First-principles data

Compound  System  Functional  Remark  Stable charge across the gap of amorphous In2O3 [e]
O vacancy decorated with 2 H atoms near the amorphous HfO2/amorphous In2O3 interface  2.0 Å into the amorphous HfO2 from interface 1  r2SCAN  one site in one model; shallow levels aren't counted; the passivant doesn't stay bonded at the defect  4